First-principles data

Q: What does HLE17 give for a free-standing 2D crystal of ZrSeHI (parallel-stacked bilayer, Se on top of H)?
A: The computed Eg is 0.46 eV.

Q: What does r2SCAN+rVV10 give for BaLa₂Co (space group R3m, no. 160)?
A: The density of states N(E) averaged over approximately EF ± 0.4 eV is 0.988 states/eV per atom.

Task: estimate the PET-MAD-S 1.6 (machine-learned potential) result for TaAu₄Ag (space group P4/mmm, no. 123).
Answer: average volume per atom 17.6 Å³ per atom

Task: estimate the HSE06 result for Au₂Ga (space group I4/mmm, no. 139).
Answer: density of states N(E) averaged over approximately EF ± 0.4 eV 0.247 states/eV per atom